Computed values

HSE06 (relaxed in HSE06) run on interstitial hydrogen in amorphous indium tin oxide (In:Sn = 5:1), site-averaged value (remark: a learned potential made the glass; not checked against measurements) finished: lowest barrier for a single proton hop to another O in the +1 charge state = 0.64 eV
r2SCAN meta-GGA run on interstitial hydrogen in amorphous indium silicon oxide (In:Si = 5:1), site-averaged value (remark: a learned potential made the glass; not checked against measurements) finished: lowest barrier for a single proton hop to another O in the +1 charge state = 0.67 eV
DD-PBE0 run on F interstitial in amorphous In-Ga-Zn-O (In:Ga:Zn = 1:4:1), site-averaged value (remark: a learned potential made the glass; not checked against measurements; a lower hop is often missed; one hop doesn't show how mobile it is) finished: lowest single-jump migration energy of F (charge -1) = 1.13 eV
r2SCAN meta-GGA run on F interstitial in amorphous In-Ga-Zn-O (In:Ga:Zn = 1:3:6), site-averaged value (remark: a learned potential made the glass; not checked against measurements; a lower hop is often missed; one hop doesn't show how mobile it is) finished: lowest single-jump migration energy of F (charge -1) = 0.81 eV
HSE06 (relaxed in HSE06) run on interstitial H2 in a-InGaZnO with In:Ga:Zn = 5:1:3, mean over near-void sites (remark: a learned potential made the glass; not checked against measurements) finished: lowest single-hop diffusion barrier for H2 (q = 0) = 1.06 eV
r2SCAN meta-GGA run on Cl interstitial in amorphous In-Ga-Zn-O (In:Ga:Zn = 1:1:4), site-averaged value (remark: a learned potential made the glass; not checked against measurements; a lower hop is often missed; one hop doesn't show how mobile it is) finished: lowest single-jump migration energy of Cl (charge -1) = 1.51 eV
HSE06 hybrid DFT run on interstitially incorporated N2 molecule in amorphous indium-gallium oxide (In:Ga molar ratio of 1:2), mean over near-void sites (remark: a learned potential made the glass; not checked against measurements; a lower hop is often missed; one hop doesn't show how mobile it is) finished: lowest single-hop diffusion barrier for N2 (q = 0) = 1.71 eV
HSE06 (relaxed in HSE06) run on interstitial hydrogen in amorphous indium tungsten oxide (In:W = 5:1), site-averaged value (remark: a learned potential made the glass; not checked against measurements; in r2SCAN it would probably ionise first at some sites) finished: minimum one-step migration barrier of H from a metal cation to a lattice oxygen, giving OH, in the -1 charge state = 1.00 eV, lowest Em for one H jump from metal to metal, charge -1 = 0.66 eV